Calculated properties

At the r2SCAN+rVV10 level, a surface In atom (bonded to 3 As, and to F of the adsorbate; 0.5 Å below the adsorbate-free surface's top heavy atom) beside reacted SF6 (split into F3S (with no bond to the surface), F (on In), F (on As) and F (on Ga)) on clean In₀.₅Ga₀.₅As(110) (areal coverage of 0.69 per square nanometer) (remark: the alloy is an ordered stand-in; other products may be lower) shows a minimum In–As bond length of 2.58 Å, a maximum In–As bond length of 2.68 Å and a substrate–adsorbate bond distance d(In–F) of 2.15 Å.